Calculated properties

formula, system, method, remark, isotropic ¹¹⁵In hyperfine coupling [MHz], principal ¹¹⁵In hyperfine value (smallest in size) [MHz], principal ¹¹⁵In hyperfine value (middle in size) [MHz], principal ¹¹⁵In hyperfine value (largest in size) [MHz]
amorphous In-Zn oxide (In:Zn = 1:3), "In atom (neighbours O at 2.19, 2.19, 2.20, 2.21, 2.29 and 2.30 Å; nearest metal Zn at 2.85 Å; 3.41 Å from the defect) at interstitial H (charge 0; as H on metal; nearest metals Zn at 1.9 Å, Zn at 2.2 Å, Zn at 2.7 Å, Zn at 2.7 Å and Zn at 2.9 Å)", DFT (r2SCAN), a learned potential made the glass; this method's Ga and In couplings were 30 to 70% too small in two measured radicals; the isotropic part lacks core polarization; this form is never the stable one in HSE06, -47.3, -46.3, -47.3, -48.2
non-crystalline In-Ga oxide of metal composition In:Ga = 2:1, "In atom (neighbours O at 2.06, 2.10, 2.13, 2.19 and 2.33 Å; nearest metal Ga at 3.03 Å; 4.63 Å from the defect) at an O vacancy (charge +1; the missing O was bonded to 1 In and 2 Ga; nearest metals Ga at 2.0 Å, In at 2.1 Å, Ga at 2.6 Å, Ga at 2.9 Å and In at 3.6 Å)", LAK on r2SCAN geometries, not checked against measurements; a learned potential made the glass; the structure isn't a minimum in HSE06; it may ionize in a larger cell; the isotropic part lacks core polarization; this form is never the stable one in HSE06, 169, 167, 168, 172
non-crystalline In-Zn oxide of metal composition In:Zn = 5:1, "In atom (neighbours O at 2.07, 2.10, 2.20, 2.22 and 2.23 Å; H at 2.11 Å; nearest metal Zn at 2.96 Å; 2.07 Å from the defect) at an O vacancy holding two H (charge +1; as two H on metals; the missing O was bonded to 3 In; nearest metals In at 2.1 Å, In at 2.1 Å, In at 2.2 Å, Zn at 3.3 Å and Zn at 3.4 Å)", HSE06 on r2SCAN geometries, a learned potential made the glass; the structure isn't a minimum in HSE06; this method's Ga and In couplings were 30 to 70% too small in two measured radicals; the isotropic part lacks core polarization; this form is never the stable one in HSE06, -41.2, -39.2, -40.9, -43.4
amorphous In-Ga-Zn-O (In:Ga:Zn = 2:1:2), "In atom (neighbours O at 2.16, 2.16, 2.16 and 2.19 Å; H at 1.96 and 2.18 Å; nearest metal Zn at 3.04 Å; 1.96 Å from the defect) at an O vacancy holding two H (charge +1; as two H on metals; the missing O was bonded to 3 In and 1 Zn; nearest metals In at 2.0 Å, Zn at 2.1 Å, In at 2.3 Å, In at 2.5 Å and Zn at 3.6 Å)", LAK on r2SCAN geometries, a learned potential made the glass; the structure isn't a minimum in HSE06; the isotropic part lacks core polarization; this form is never the stable one in HSE06, -198, -184, -205, -206
amorphous InGaZnO4 cooled from the melt at 270 K/ps, "In atom (neighbours O at 2.05, 2.11, 2.12, 2.12 and 2.32 Å; nearest metal Zn at 3.23 Å; 2.29 Å from the defect) at an O vacancy (charge +1; the missing O was bonded to 3 In and 1 Ga; nearest metals In at 2.1 Å, In at 2.3 Å, Ga at 2.7 Å, In at 2.8 Å and In at 3.6 Å)", DFT (r2SCAN), not checked against measurements; a learned potential made the glass; it may ionize in a larger cell; this method's Ga and In couplings were 30 to 70% too small in two measured radicals; the isotropic part lacks core polarization; this form is never the stable one in HSE06, 120, 114, 115, 132
amorphous In-Ga-Zn-O (In:Ga:Zn = 4:1:1), "In atom (neighbours O at 2.14, 2.14, 2.16, 2.22 and 2.25 Å; nearest metal In at 3.16 Å; 7.15 Å from the defect) at an O vacancy holding one H (charge 0; as H on metal; the missing O was bonded to 3 In and 1 Zn; nearest metals Zn at 1.6 Å, In at 2.1 Å, In at 2.2 Å, In at 3.6 Å and In at 3.6 Å)", DFT (r2SCAN), not checked against measurements; a learned potential made the glass; this method's Ga and In couplings were 30 to 70% too small in two measured radicals; the isotropic part lacks core polarization; this form is never the stable one in HSE06, 50.2, 48.5, 49.0, 53.1
non-crystalline In-Ga oxide of metal composition In:Ga = 1:1, "In atom (neighbours O at 2.11, 2.17, 2.20, 2.22, 2.22 and 2.22 Å; nearest metal Ga at 3.02 Å; 5.08 Å from the defect) at an O vacancy (charge +1; the missing O was bonded to 1 In and 2 Ga; nearest metals Ga at 1.8 Å, Ga at 1.9 Å, In at 2.3 Å, In at 3.5 Å and Ga at 3.6 Å)", HSE06 on r2SCAN geometries, not checked against measurements; a learned potential made the glass; this method's Ga and In couplings were 30 to 70% too small in two measured radicals; the isotropic part lacks core polarization; this form is never the stable one in HSE06, 45.4, 43.5, 43.5, 49.3
amorphous In-Ga-Zn-O (In:Ga:Zn = 5:1:6), "In atom (neighbours O at 2.05, 2.09 and 2.22 Å; nearest metal Zn at 3.09 Å; 2.04 Å from the defect) with the most spin in its sphere at an O vacancy (charge +1; the missing O was bonded to 1 In and 3 Zn; nearest metals In at 2.0 Å, Zn at 2.4 Å, Zn at 2.5 Å, Zn at 2.7 Å and Zn at 3.7 Å)", LAK on r2SCAN geometries, not checked against measurements; a learned potential made the glass; the isotropic part lacks core polarization; this form is never the stable one in HSE06, 4748, 4636, 4640, 4968